Computed values

- CTe2 (Pa-3): GW (G₀W₀@PBEsol) theoretical Eg (direct) 2.355 eV
- Zn2HgCdTe4 (Pm), -1.2% equibiaxial strain in (001): HSE06 theoretical Eg (direct) 1.265 eV, directionally averaged hole effective mass (harmonic mean) 0.231 m₀, strain energy 2.469 meV/atom, average in-plane stress (tensile positive) -0.938 GPa
- Ca4AsSe2Cl (I4/mmm): B1WC theoretical Eg (direct) 2.271 eV
- K2SI3Br3 (Fmm2): M06-2X theoretical Eg (direct) 3.892 eV
- HgO (P3221): DD-PBE0 theoretical Eg (direct) 2.922 eV
- Ag2PbBaTe2F2 (P4mm): evGW0@r2SCAN theoretical Eg (direct) 1.735 eV
- Cd3ZnS2Te2 (R3m): HSE06 theoretical Eg (direct) 0.956 eV
- C4H4N6S2 (C2/c), under 8 GPa: HLE16 theoretical Eg (direct) 3.636 eV
- Y2Si2O7 (Fd-3m), +1% uniaxial strain along [110], other dimensions held: SCAN theoretical Eg (direct) 5.610 eV
- monoclinic BiBaO3 (C2/m), under +1.8% shear between [010] and [100]: r2SCAN+rVV10 theoretical Eg (direct) 1.224 eV
- SnZnCu2S4 (P-42c): PBEsol (remark: doubtful: the gap is so narrow that the bands may be crossed or inverted) theoretical Eg (direct) 0.122 eV
- Zn3Mg3Se4Te2 (P3m1): HSE06 theoretical Eg (direct) 1.933 eV
- Ge3Cl2Br4 (P-3m1): HSE12s theoretical Eg (direct) 3.094 eV, median optical transition energy E_med 6.021 eV
- Bi2Sr2O2Se3 (C2/m), +3% (001) biaxial strain, out-of-plane dimension fixed: PBEsol+D3(BJ) theoretical Eg (direct) 1.229 eV
- SnGeSi2O8 (Pm): GW (G₀W₀@r2SCAN) theoretical Eg (direct) 4.971 eV
- Ag3Rb2FrSb2 (R-3m): DD-PBE0 theoretical Eg (direct) 1.823 eV